TeSe<sub>5</sub> (space group C2, monoclinic) by rSCAN (remark: doubtful: it includes the strain energy of another functional's geometry) => formation energy from the elements 0.0 eV/atom
RuCoAl<sub>2</sub> (space group P4/mmm, tetragonal) by DFT (PBEsol) => formation energy from the elements -0.6 eV/atom
NaSnHBr2 (space group P4/mmm) by DFT (PBE) => formation energy from the elements -0.6 eV/atom
SnGe2SiO8 (space group Cmm2) by revPBE (remark: doubtful: it includes the strain energy of another functional's geometry) => formation energy from the elements -1.6 eV/atom
Ga2AlAs2Sb (space group P3m1) by MACE-MPA-0 (machine-learned potential) => formation energy from the elements -0.3 eV/atom
GaIn4As5 (space group Cm) by PET-OMAD-S (machine-learned potential) => formation energy from the elements -0.2 eV/atom
CuNiVF6 (space group P42nm) by PBE+U => formation energy from the elements -2.4 eV/atom
NbRuO4 (space group Cmmm) by DFT (PBE) => formation energy from the elements -1.8 eV/atom
TaInSe2 (space group P-6m2) by PET-OMAD-S (machine-learned potential) => formation energy from the elements -0.7 eV/atom
GeNi3Si4 (space group R3) by DFT (r2SCAN) (remark: doubtful: it includes the strain energy of another functional's geometry) => formation energy from the elements 0.1 eV/atom
ZrVSe<sub>4</sub> (space group P4/mmm, tetragonal) by DFT (PBE) (remark: doubtful: it includes the strain energy of another functional's geometry) => formation energy from the elements -0.7 eV/atom
ordered Sc<sub>0.6</sub>In<sub>0.4</sub>N (space group C2/m, monoclinic) by PET-OMat-S+D3(BJ) (machine-learned potential) => formation energy from the elements -1.2 eV/atom
CdHgZnTe<sub>3</sub> (space group P3m1, trigonal) by PET-OMAD-S (machine-learned potential) => formation energy from the elements -0.3 eV/atom
V2H (space group C2/m) by DFT (PBE) => formation energy from the elements -0.1 eV/atom
TaSiC<sub>2</sub> (space group P3m1, trigonal) by DFT-LDA (remark: doubtful: it includes the strain energy of another functional's geometry) => formation energy from the elements 0.0 eV/atom
Pb3SnTi2O9 (space group Cmmm) by DFT-LDA => formation energy from the elements -2.4 eV/atom
V<sub>3</sub>Fe<sub>2</sub>Cd<sub>6</sub>Al<sub>2</sub> (space group I-43m, cubic) by DFT (PBE) => formation energy from the elements 0.2 eV/atom
ordered GeS<sub>0.2</sub>Te<sub>0.8</sub> (space group I4/mmm, tetragonal) by DFT-LDA (remark: doubtful: it includes the strain energy of another functional's geometry) => formation energy from the elements -0.1 eV/atom
Al<sub>2</sub>AgCu (space group P-6m2, hexagonal) by DFT (PBE) => formation energy from the elements -0.1 eV/atom
B3 TiC by DFT-LDA => formation energy from the elements -0.1 eV/atom; vs experimental value: TiC (Fm-3m): formation enthalpy = -0.9509 eV/atom (298 K)
antiperovskite Fe<sub>3</sub>GaC, ferromagnetically ordered by DFT (r2SCAN) (remark: doubtful) => formation energy from the elements 0.1 eV/atom
Ge3Si (space group P3m1) by DFT (r2SCAN) (remark: doubtful: it includes the strain energy of another functional's geometry) => formation energy from the elements 0.0 eV/atom
WZrSiGe (space group Pmm2) by revTPSS (remark: doubtful: it includes the strain energy of another functional's geometry) => formation energy from the elements -0.3 eV/atom
TiSi (space group Cmmm, orthorhombic) by LAK => formation energy from the elements -0.4 eV/atom; vs experimental value: TiSi (orthorhombic, Pnma): formation enthalpy = -39.2 kcal/mol
ordered Cd<sub>0.25</sub>Zn<sub>0.75</sub>O (space group Imm2, orthorhombic) by DFT (PBEsol) => formation energy from the elements -1.3 eV/atom
RhCo<sub>2</sub> (space group C2/m, monoclinic) by MACE-MPA-0 (machine-learned potential) => formation energy from the elements 0.1 eV/atom
Sn<sub>3</sub>TeSe<sub>5</sub> (space group P31m, trigonal) by PET-MAD-S 1.6 (machine-learned potential) => formation energy from the elements -0.4 eV/atom
MnFeCo3Ni3 (space group P4mm) by WC (remark: doubtful: it includes the strain energy of another functional's geometry) => formation energy from the elements 0.0 eV/atom
InCr<sub>3</sub>O<sub>6</sub> (space group R3, rhombohedral) by PBE+U => formation energy from the elements -2.2 eV/atom
ordered AlSb<sub>0.2</sub>As<sub>0.8</sub> (space group R3m, rhombohedral) by PBEsol+D3(BJ) => formation energy from the elements -0.3 eV/atom
Sn<sub>2</sub>GeSiO<sub>8</sub> (space group I-4, tetragonal) by SevenNet-0 (machine-learned potential) => formation energy from the elements -1.8 eV/atom
BiScO3 (space group I4/mcm) by MACE-MPA-0 (machine-learned potential) => formation energy from the elements -2.4 eV/atom